Calculated properties

LaSc2Zn (P4/mmm)
functional: DFT-r2SCAN
volume per atom: 24.8 Å³/atom